First-principles data

Formula; Case; Theory; Remark; Ga 2p3/2 core-level shift with respect to the substrate line [eV]
a-InGaZnO4 (6.9 OH/nm²); "surface Ga atom (bonded to 3 O, and to O of the adsorbate; 1.2 Å below the adsorbate-free surface's top heavy atom) beside reacted MeOH (split into CH3O (on Ga) and H (on O)), θ = 0.86 nm⁻²"; PBEsol ΔSCF on r2SCAN+rVV10 geometries; "its lab check passed, but had no case like this; one small patch, and a learned potential made the glass; the surface is metastable, as it has a lower form; other products may be lower"; 0.37